Calculated properties

- Ba2ScAuS6 (Fm-3m): DFT (r2SCAN) density of states within about 0.2 eV of the Fermi level 0.536 states/eV per atom
- Sr₂AgSn (#11): PET-OMat-S (machine-learned potential) volume 34.2 Å³ per atom
- Zn₇Cu (#69): hybrid DFT (HSE06) density of states within about 0.2 eV of the Fermi level 0.250 states/eV per atom
- NpSi₂ (#15), biaxially strained by +1.5% in the (001) plane: DFT (LDA) (remark: doubtful: the result may have an error that comes from the set-up or the analysis) largest spin moment on one atom 3.312 μB
- chalcopyrite CuBSe₂ (#122), biaxially strained by -3% in the (001) plane: GLLB-SC calculated band gap 2.97 eV
- Zr₆FeBi₂ (#189): DFT-PBEsol formation energy -0.38 eV per atom
- CrAg₄ (#2), lattice fixed to that of CrPt₄: DFT-PBEsol density of states within about 0.4 eV of the Fermi level 0.457 states/eV per atom, largest spin moment on one atom 3.471 μB
- Sn₄Ge₄SeSTe₆ (#6), biaxially strained by -1% in the (001) plane: DFT (r2SCAN) volume 28.8 Å³ per atom
- Fe₅Co₃PtNi (#99), -1.5% [110] uniaxial strain, lateral dimensions fixed: DFT-PBEsol density of states within about 0.2 eV of the Fermi level 0.871 states/eV per atom, spin polarisation near the Fermi level -59.20 %, largest spin moment on one atom 2.691 μB, energy relative to the unstrained cell 2.648 meV/atom, uniaxial stress, positive in tension -4.844 GPa
- C₅H₈F₄N₂O (#15), biaxially strained by +0.75% in the (001) plane: rVV10 calculated smallest direct gap 3.633 eV
- ZrS (#129), biaxially strained by +1.5% in the (110) plane: GFN1-xTB (tight binding) density of states within about 0.2 eV of the Fermi level 3.845 states/eV per atom, mean Fermi velocity 0.755 10⁵ m/s, mean in-plane stress, positive in tension 1.430 GPa
- coesite (SiO₂) (#15): evGW@r²SCAN calculated band gap 9.65 eV; vs measured: SiO2 (quartz, P3121): band gap 9.0 eV (approximate)